crystal; case; functional; remark; result
the second transition state in the aqueous cleavage of the Si-Si bond of Si(SiH3)F2-SiH3 (a cluster model of silicon) by HF; "4 further explicit waters, etchant at 1 mol/L, associative path; at this point: Si-Si breaks and 2 H transfers"; B3LYP-D4/C-PCM; -; "d(Si–Si) for the bond to the leaving group 3.736 Å; magnitude of the unstable-mode frequency 613 cm-1"
first transition state in the aqueous cleavage of the Si-Si bond of SiH(OH)-SiH2 in the ring SiH(OH)(SiH2)4 (a cluster model of amorphous silicon) by F⁻; "3 further explicit waters, etchant at 1 mol/L, associative path; at this point: Si-F forms"; B3LYP-D4/C-PCM; -; "d(Si–Si) for the bond to the leaving group 2.359 Å; magnitude of the unstable-mode frequency 32 cm-1; internuclear distance of the nascent Si–F bond 2.022 Å; angle between the forming bond and the leaving-group bond 87 degrees"
TS(RuCl2(CO)2 + Si2H6 → Ru(SiH3)2Cl2(CO)2, gas-phase oxidative addition); triplet path; ωB97X-D3(BJ); -; "d(Si–Si) of the breaking bond 2.49 Å; breaking-bond Si-Si bond order (Mayer) 0.59; Ru-Si distance (shorter forming bond) 2.52 Å; Ru-Si Mayer bond order (shorter forming bond) 0.59; Ru-Si distance (longer forming bond) 2.64 Å; Ru-Si Mayer bond order (longer forming bond) 0.47"
the second intermediate in the aqueous cleavage of the Si-Si bond of Si(SiH3)F2-SiH3 (a cluster model of silicon) by HF with acetic acid; "3 further explicit waters, etchant at 1 mol/L, its parts already together, associative path; at this point: with the bond broken and a new group on the center"; B3LYP-D4/C-PCM; -; d(Si–Si) for the bond to the leaving group 3.855 Å
the third transition state in the aqueous cleavage of the Si-Si bond of Si(SiH3)(SnH3)(OH)-SiH3 (a cluster model of SiGeSn) by OH⁻; "3 further explicit waters, etchant at 1 mol/L, associative path; at this point: H transfer"; B3LYP-D4/C-PCM; -; "d(Si–Si) for the bond to the leaving group 3.985 Å; magnitude of the unstable-mode frequency 1005 cm-1"
first intermediate in the aqueous cleavage of the Si-Si bond of Si(SiH3)(OH)2-SiH3 (a cluster model of silicon) by OH⁻; "3 further explicit waters, etchant at 1 mol/L, associative path; at this point: adduct"; B3LYP-D4/C-PCM; -; d(Si–Si) for the bond to the leaving group 2.493 Å
intermediate in the aqueous oxidation of the Si-Si bond of Si(OH)3-SiH3 (a cluster model of silicon) by H2O2 with NH3; "3 further explicit waters, etchant at 1 mol/L, its parts already together, multistep oxidation; at this point: adduct"; B3LYP-D4/C-PCM; -; d(Si–Si) for the bond to the leaving group 2.374 Å
first transition state in the aqueous cleavage of the Si-Si bond of Si(OH)3-SiH3 (a cluster model of silicon) by H3PO4; "3 further explicit waters, etchant at 1 mol/L, associative path; at this point: Si-O forms"; B3LYP-D4/C-PCM; the vibrations don't confirm a saddle; "d(Si–Si) for the bond to the leaving group 2.340 Å; internuclear distance of the nascent Si–O bond 2.030 Å; angle between the forming bond and the leaving-group bond 79 degrees"
second transition state in the aqueous cleavage of the Si-Si bond of Si(SiH3)2(OH)-SiH3 (a cluster model of silicon) by F⁻; "2 further explicit waters, etchant at 1 mol/L, associative path; at this point: Si-Si breaks"; B3LYP-D4/C-PCM; -; "d(Si–Si) for the bond to the leaving group 3.278 Å; magnitude of the unstable-mode frequency 81 cm-1"
SiH(SiH3)(OH)–SiH3 molecule in water; before any attack on the bond shown by the dash; B3LYP-D4/C-PCM; -; d(Si–Si) for the bond to the leaving group 2.355 Å
first intermediate in the aqueous cleavage of the Si-Si bond of Si(SiH3)2(OH)-SiH3 (a cluster model of silicon) by OH⁻ with N(CH3)4⁺; "3 further explicit waters, etchant at 1 mol/L, its parts already together, associative path; at this point: adduct"; B3LYP-D4/C-PCM; -; d(Si–Si) for the bond to the leaving group 2.510 Å
first intermediate in the aqueous oxidation of the Si-Si bond of SiF-Si across the dimer of a nine-atom cage cut from Si(100) and capped with H (a cluster model of silicon) by HO2⁻; "3 further explicit waters, etchant at 1 mol/L, multistep oxidation; at this point: adduct"; B3LYP-D4/C-PCM; -; "d(Si–Si) for the bond to the leaving group 2.388 Å; d(Si–O) of the new bond 1.703 Å; ∠(new ligand–central atom–leaving group) 126 degrees"
the second intermediate in the aqueous cleavage of the Si-Si bond of SiH-Si across the dimer of a nine-atom cage cut from Si(100) and capped with H (a cluster model of silicon) by F⁻; "3 further explicit waters, etchant at 1 mol/L, associative path; at this point: with the bond broken and a new group on the center"; B3LYP-D4/C-PCM; -; "d(Si–Si) for the bond to the leaving group 3.945 Å; d(Si–F) of the new bond 1.662 Å; ∠(new ligand–central atom–leaving group) 169 degrees"
second transition state in the aqueous cleavage of the Si-Si bond of Si(GeH3)2(OH)-SiH3 (a cluster model of SiGe) by OH⁻; "3 further explicit waters, etchant at 1 mol/L, associative path; at this point: Si-Si breaks"; B3LYP-D4/C-PCM; -; "d(Si–Si) for the bond to the leaving group 3.052 Å; magnitude of the unstable-mode frequency 92 cm-1"
second transition state in the aqueous oxidation of the Si-Si bond of SiH2-Si on an edge of a ten-atom cage cut from silicon and capped with H, as on a (100) face (a cluster model of silicon) by H2O2; "3 further explicit waters, etchant at 1 mol/L, multistep oxidation; at this point: Si-O forms, Si-Si breaks and O-O breaks"; B3LYP-D4/C-PCM; -; "d(Si–Si) for the bond to the leaving group 2.403 Å; magnitude of the unstable-mode frequency 262 cm-1; internuclear distance of the nascent Si–O bond 2.663 Å; angle between the forming bond and the leaving-group bond 43 degrees"
the second transition state in the aqueous oxidation of the Si-Si bond of Si(OH)-Si across the dimer of a nine-atom cage cut from Si(100) and capped with H (a cluster model of silicon) by peracetic acid; "3 further explicit waters, etchant at 1 mol/L, multistep oxidation; at this point: Si-O forms, Si-Si breaks and O-O breaks"; B3LYP-D4/C-PCM; -; "d(Si–Si) for the bond to the leaving group 2.473 Å; magnitude of the unstable-mode frequency 296 cm-1"
third transition state in the aqueous cleavage of the Si-Si bond of SiH(OH)-Si on an edge of a ten-atom cage cut from silicon and capped with H, as on a (100) face (a cluster model of silicon) by F⁻; "3 further explicit waters, etchant at 1 mol/L, associative path; at this point: H transfer"; B3LYP-D4/C-PCM; -; "d(Si–Si) for the bond to the leaving group 4.169 Å; magnitude of the unstable-mode frequency 1067 cm-1"
intermediate in the aqueous cleavage of the Si-Si bond of SiF2-Si on an edge of a ten-atom cage cut from silicon and capped with H, as on a (100) face (a cluster model of silicon) by HF; "3 further explicit waters, etchant at 1 mol/L, associative path; at this point: adduct"; B3LYP-D4/C-PCM; -; d(Si–Si) for the bond to the leaving group 2.356 Å
third transition state in the aqueous cleavage of the Si-Si bond of Si(SiH3)F2-SiH3 (a cluster model of silicon) by water (helped by HF); "3 further explicit waters, etchant at 1 mol/L, associative path; at this point: 4 H transfers"; B3LYP-D4/C-PCM; -; "d(Si–Si) for the bond to the leaving group 4.151 Å; magnitude of the unstable-mode frequency 610 cm-1"
the second intermediate in the aqueous cleavage of the Si-Si bond of Si(OH)3-SiH3 (a cluster model of silicon) by water (helped by ethylenediamine); "3 further explicit waters, etchant at 1 mol/L, associative path; at this point: with the bond broken and a new group on the center"; B3LYP-D4/C-PCM; -; d(Si–Si) for the bond to the leaving group 4.460 Å
first transition state in the aqueous cleavage of the Si-Si bond of Si(OH)2-Si on an edge of a ten-atom cage cut from silicon and capped with H, as on a (100) face (a cluster model of silicon) by water; "3 further explicit waters, in pure water, direct path with no adduct; at this point: Si-O forms, Si-Si breaks and H transfer"; B3LYP-D4/C-PCM; -; "d(Si–Si) for the bond to the leaving group 3.294 Å; magnitude of the unstable-mode frequency 504 cm-1; internuclear distance of the nascent Si–O bond 1.723 Å; angle between the forming bond and the leaving-group bond 172 degrees"
gaseous Si(SiH3)F3; name: trifluoro(silyl)silane; ωB97X-D3(BJ); -; "d(Si–Si) 2.320 Å; distance from central Si to ligand F 1.588 Å; F-Si-F angle (at the central atom) 107 degrees; F-Si-Si angle (at the central atom) 112 degrees"
first transition state in the aqueous oxidation of the Si-Si bond of Si(SiH3)F2-SiH3 (a cluster model of silicon) by H2SO5; "3 further explicit waters, etchant at 1 mol/L, its parts already together, multistep oxidation; at this point: Si-O forms and H transfer"; B3LYP-D4/C-PCM; -; "d(Si–Si) for the bond to the leaving group 2.362 Å; magnitude of the unstable-mode frequency 311 cm-1; internuclear distance of the nascent Si–O bond 1.992 Å; angle between the forming bond and the leaving-group bond 85 degrees"
gaseous Si(SiCl3)Cl2⁻; singlet, anion of: dichloro(trichlorosilyl)silicon; ωB97X-D3(BJ); -; "d(Si–Si) 2.365 Å; distance from central Si to ligand Cl 2.179 Å; Cl-Si-Cl angle (at the central atom) 99 degrees; Cl-Si-Si angle (at the central atom) 91 degrees"